Calculated properties

When Mo_Pt defect in a free-standing 1T-PtSe2 monolayer is calculated with r2SCAN+rVV10+SOC (remark: such values missed their lab check), the transition level above valence band (+1/0) is 0.15 eV, the transition level below conduction band (+1/0) is 1.25 eV, the transition level relative to the vacuum level (+1/0) is -5.60 eV, the transition level above valence band (0/-1) is 0.96 eV, the transition level below conduction band (0/-1) is 0.44 eV and the transition level relative to the vacuum level (0/-1) is -4.79 eV.
We ran HSE06 on a substitutional N dopant next to a monovacancy in Si (μ_tot(q = +1) = 0 μB, μ_tot(q = 0) = 1 μB) and found that its transition level above valence band (+1/0) is 0.20 eV and its transition level below conduction band (+1/0) is 0.94 eV.
We ran HSE06 on an adatom of In on free-standing monolayer 2H-MoTe2 (remark: such values missed their lab check) and found that its transition level above valence band (+1/0) is 0.95 eV, its transition level below conduction band (+1/0) is 0.62 eV and its transition level relative to the vacuum level (+1/0) is -4.26 eV.
We ran HSE06 on r2SCAN geometries on an extra Al atom in organosilicate glass (SiCOH) with two methyl groups to three Si (mean over cells' lowest sites) (remark: not checked against measurements; the glass is a bond-switching model) and found that its transition level above valence band (+2/+1) is 1.03 eV and its transition level above valence band (+1/0) is 5.26 eV.